{"compound": "monoclinic PdPtSi₂", "space_group": "P2₁/m, monoclinic", "system": "-3% biaxial strain in the (010) plane, indexed on the ordered cell", "method": "r2SCAN meta-GGA", "density of states within about 0.4 eV of the Fermi level [states/eV per atom]": 0.216}
{"compound": "tetragonal CaNa₂OF₂", "space_group": "P4/mmm, tetragonal", "system": "point defect Ag_Ca, at a (001) biaxial strain of +1% (ordered structure's axes), site fraction 1/4", "method": "DFT (PBEsol)", "largest spin moment on one atom [μB]": 0.434}
{"compound": "LaLuTe₆", "system": "point defect Se_Te (next to 1 La and 4 Lu) in a sheet, doped with 4.17% selenium, biaxially strained in-plane by +2.4%", "method": "DFT (PBEsol)", "height between the outermost atoms [Å]": 8.987, "mean distance from the doped site to its 5 nearest neighbours [Å]": 3.133, "change in area per atom [%]": 0.000}
{"compound": "tetragonal BiCuOTe (100) surface", "space_group": "P4/nmm, tetragonal", "system": "film thickness 6.0 Å", "method": "PBE+D3(BJ)", "calculated band gap [eV]": 0.0, "lab value": "bulk BiCuOTe (P4/nmm): band gap 0.4 eV (approximate value)"}